First-principles data

compound  case  functional  remark  lattice strain along c if the cell were freed [%]  lattice strain perpendicular to c if the cell were freed [%]  linear lattice strain per dopant density [Å³]  computed change in the band gap from the dopants' lattice strain alone [eV]
F-substituted GaN (P63mc, N-site dopant fraction 6.25%, dopant concentration 2.7×10²¹ cm⁻³)  periodic array of neutral dopants, at the undoped r2SCAN lattice, site symmetry m  DFT (r2SCAN)  not checked against measurements; another form is close in energy, and other methods may prefer it  1.046  0.118  1.56  -0.116